With HSE06 on r²SCAN geometries, we obtain for an O atom (neighbours Ga at 1.83 Å (which has 4 O), Ga at 1.90 Å (3 O), In at 2.27 Å (6 O); 4.88 Å from the defect) at an O vacancy holding one H (charge 0; as H on metal; the missing O was bonded to 2 Ga and 1 Zn; nearest metals Ga at 1.9 Å, Zn at 2.5 Å, Ga at 2.9 Å, Ga at 3.0 Å and In at 3.6 Å) in a-InGaZnO4 (remark: a learned potential made the glass; this form is never the stable one in HSE06) a net s spin on the atom (in its PAW sphere) of 0.003 electrons and a net p spin on the atom (in its PAW sphere) of 0.058 electrons.